Calculated properties

Crystal	Space group	Functional	Result
IrPd₂SbTe₂	Pnma	r²SCAN	bulk modulus 118 GPa
Cr₇O₁₂Rb₃ (001)	C2/m	the study of adsorption in HSE06 (starting from r2SCAN's structures)	adsorption energy of H by HSE06 -0.26 eV